GGA-PBEsol predicts that a neutral Sr vacancy (site 6 of 7) in BaSr15 in P4/mmm (32-atom cell, Sr-rich) has a ΔEf of 1.06 eV. SOGGA11 gives a neutral Au vacancy in Mg3Y3Au2Cu in P31m (27-atom cell, from the pure elements) (remark: doubtful: it includes the strain energy of another functional's geometry) a ΔEf of 2.40 eV. r²SCAN gives a neutral Yb vacancy defect (VYb) in AuNi4Yb in F-43m, No. 216 (24-atom supercell, referenced to the pure elements) (remark: doubtful: it includes the strain energy of another functional's geometry) a ΔEf of 4.34 eV. r²SCAN predicts that a neutral Cd vacancy defect (VCd) in CdCu2Yb5 in I4/mcm, No. 140 (32-atom supercell, referenced to the pure elements) has a ΔEf of 1.63 eV. HSE06 gives a neutral C vacancy defect (VC) in CHf4N4Zr in I4mm, No. 107 (50-atom supercell, referenced to the pure elements) (remark: doubtful: it includes the strain energy of another functional's geometry) a ΔEf of 2.00 eV. HSE06 predicts that a neutral Ca-on-Au antisite (CaAu) in AuCa2Pt in Amm2, No. 38 (24-atom supercell, referenced to the pure elements) (remark: doubtful: it includes the strain energy of another functional's geometry) has a ΔEf of 2.56 eV. GGA-PBEsol predicts that a neutral S vacancy defect (VS) (site 1 of 2) in La4PtS2Se in P2/m, No. 10 (32-atom supercell, referenced to the pure elements) has a ΔEf of 5.03 eV. vdW-DF3-opt1 gives a neutral P vacancy defect (VP) (next to 1 Al and 3 In) in Al3AsInP3 in R3m, No. 160 (32-atom supercell, referenced to the pure elements) (remark: doubtful) a ΔEf of 2.30 eV. GGA-PBEsol gives a neutral Hf vacancy (next to 3 Se and 3 Te) in a sheet of HfSeTe (27-atom cell, from the pure elements) a ΔEf of 4.94 eV. HSE06 predicts that a neutral Pt vacancy defect (VPt) in Ca2Ge2Pt in C2/m, No. 12 (30-atom supercell, referenced to the pure elements) (remark: doubtful: it includes the strain energy of another functional's geometry) has a ΔEf of 2.72 eV. HSE06 predicts that a neutral interstitial C atom (C_{i}) in Ga2In6Sr in P4/mmm, No. 123 (36-atom supercell, referenced to the pure elements) (remark: doubtful: it includes the strain energy of another functional's geometry) has a ΔEf of 3.04 eV. r2SCAN+D3(BJ)-ATM predicts that a neutral Cd vacancy defect (VCd) (site 2 of 4) in Cd4S5TeZn2 in Cm, No. 8 (24-atom supercell, referenced to the pure elements) (remark: doubtful: it includes the strain energy of another functional's geometry) has a ΔEf of 4.00 eV. SevenNet-0 (machine-learned potential) predicts that a neutral Sb-on-Cu antisite in PdCu4Sb in F-43m (24-atom cell, from the pure elements) has a ΔEf of 0.83 eV. HSE06 predicts that a neutral Pd vacancy defect (VPd) (8-fold site) in Al3CuPd4 in P4/mmm, No. 123 (32-atom supercell, referenced to the pure elements) (remark: doubtful: it includes the strain energy of another functional's geometry) has a ΔEf of 2.00 eV. SOGGA predicts that a neutral Sr vacancy defect (VSr) (site 2 of 2) in As4Cu4Sr3 in P-3m1, No. 164 (33-atom supercell, referenced to the pure elements) (remark: doubtful: it includes the strain energy of another functional's geometry) has a ΔEf of 3.95 eV. OFR2 gives a neutral Y vacancy in YAgS2 in Pnma (32-atom cell, from the pure elements) (remark: doubtful: it includes the strain energy of another functional's geometry) a ΔEf of 7.80 eV.